Calculated properties

Crystal; Symmetry; System; Theory; Remark; Result; measured
SrSnO2; P4mm; -; PBE; doubtful: it relaxed to a cell whose proportions differ from the given one's by over 8%; V/N 19 Å³/atom; -
Li2HgSiTe4; I-42m; -; PBEsol; doubtful; electron effective mass m* 0.12 m0; -
ordered WS1.75Te0.25; P3m1; -1.5% [11-20] uniaxial strain; PBE+D3(BJ); -; average transverse strain 0.238 %; -
AgReO4; I41/a; +2.4% biaxial strain in the (100) plane; r2SCAN; -; "unit-cell edge length c 11.83 Å; crystallographic density Dx 6.998 g cm⁻³; mean NN distance 1.879 Å; shortest bond length from Ag to its first coordination sphere 2.521 Å; longest center-to-vertex distance in the Ag coordination polyhedron 2.664 Å; out-of-plane strain normal to (100) -2.494 %"; "unstrained AgReO4 (I41/a): density = 6.933 g/cm³; unstrained AgReO4 (scheelite type, I41/a): c = 11.81 Å"
BiInO3; C2/m; -; PBEsol; -; ΔHf -1.4 eV atom⁻¹; -
ordered SnS1.75Se0.25; R3m; -; BLYP; -; V/N 27 Å³/atom; -
scheelite-type AgTcO4; I41/a; under uniaxial strain of +3% in the [001] direction, other dimensions fixed; PBE; doubtful; hole effective mass (harmonic mean over directions) 2.426 m0; -
cubic perovskite PbTiO3; -; -; vdW-DF2; -; calculated minimum direct band gap 1.762 eV; -
ordered W0.5Mo0.5Al5; P312; -1% isotropic strain within the (10-10) plane; SevenNet-l3i5 (machine-learned potential); -; "elastic strain energy 1.454 meV/atom; average of the two in-plane principal stresses (tension taken as positive) -1.506 GPa"; -
TiNbGe2; Cmmm; -1.5% (001) biaxial strain, out-of-plane dimension fixed; PBE; -; "density of states within about 0.2 eV of the Fermi energy 0.538 states/eV per atom; mean Fermi velocity ⟨vF⟩ 4.173 10⁵ m/s; elastic strain energy 6.765 meV/atom; average of the two in-plane principal stresses (tension taken as positive) -4.405 GPa"; -
NbMoS4; -; 2D form; PBEsol; -; density of states within about 0.2 eV of the Fermi energy 0.479 states/eV per atom; -
Mo5Ag; P2/m; +1% uniaxial strain along [001]; PBE; -; "density of states within about 0.2 eV of the Fermi energy 0.663 states/eV per atom; elastic strain energy 0.754 meV/atom; uniaxial stress (+ tensile, − compressive) 1.454 GPa"; -
Sb2Se3; -; 2D form; LDA; -; hole effective mass (harmonic mean over directions) 0.593 m0; -
PbTi2SnO6; P4mm; +1.5% isotropic strain within the (110) plane; r2SCAN; -; "unit-cell parameter a 5.425 Å; unit-cell edge length c 4.605 Å; crystallographic density Dx 6.345 g cm⁻³; mean NN distance 1.969 Å; shortest bond length from Ti to its first coordination sphere 1.729 Å; longest center-to-vertex distance in the Ti coordination polyhedron 1.729 Å"; -
ordered Mg0.5Cd0.5S; P3m1; -0.5% [1-100] uniaxial strain; PBE; -; static relative permittivity 8; -
PbAl2HfO6; P4/mmm; -; PBEsol; -; "unit-cell parameter a 3.686 Å; unit-cell edge length c 7.442 Å; crystallographic density Dx 8.798 g cm⁻³; mean NN distance 1.982 Å; shortest bond length from Hf to its first coordination sphere 2.430 Å; longest center-to-vertex distance in the Hf coordination polyhedron 2.606 Å"; -
PbHfO2S; P4/mmm; at 12 GPa; PBEsol; -; lowest ω_opt(Γ) (< 0 if imaginary) -113.2 cm^-1; -
GaAlS3; Cc; -; PBEsol; -; V/N 21 Å³/atom; -
Si3Ge5; Pmm2; +1.5% biaxial strain in the (100) plane; r2SCAN; -; lowest ω_opt(Γ) (< 0 if imaginary) 84.88 cm^-1; -
Pb2ScNbO6; Pmm2; -; rev-vdW-DF2; -; ΔHf -2.5 eV atom⁻¹; -
PbMn4SeTe4; R3m; -; LDA; -; ΔHf 0.1 eV atom⁻¹; -
PbSiCSn; -; 2D form; RPBE; -; calculated band gap Eg 0.0 eV; -
GeSi2O6; C2; +1.5% isotropic strain within the (010) plane; r2SCAN; -; calculated band gap Eg 5.4 eV; -
GdRu4Ga8; I4/mmm; +1.5% biaxial strain in the (001) plane; PET-OMat-S (machine-learned potential); -; "elastic strain energy 4.179 meV/atom; average of the two in-plane principal stresses (tension taken as positive) 2.719 GPa"; -
Li3NbS4; P-43m; +2.25% isotropic strain within the (001) plane; r2SCAN; -; electron effective mass m* 1.97 m0; -
LiNi5O5F; P4/mmm; -; PBE+U; -; ΔHf -1.5 eV atom⁻¹; -
GeSi2N4; Pm; sheared by +1.12% between the [001] and [010] axes; PET-MAD-S 1.6 (machine-learned potential); -; "elastic strain energy 0.409 meV/atom; shear stress 1.058 GPa"; -
Pd2Si; P63/mmc; on the lattice of Ni2Si; LDA; -; "mean NN distance 2.291 Å; average first-shell bond length around the Pd site 2.478 Å"; -
LiBO2; I-42d; -0.5% [001] uniaxial strain; PBEsol; -; average transverse strain 0.174 %; -
Zn6S3Se2Te; P4/mmm; -; PBEsol; doubtful: it includes the strain energy of another functional's geometry; ΔHf -0.4 eV atom⁻¹; -
NaCl-type TcN; -; -; PBE; -; ΔHf 0.5 eV atom⁻¹; -
SnZr2WSe8; P3m1; constrained to the SnZr2WS8 lattice; optB88-vdW; -; density of states within about 0.4 eV of the Fermi energy 0.262 states/eV per atom; -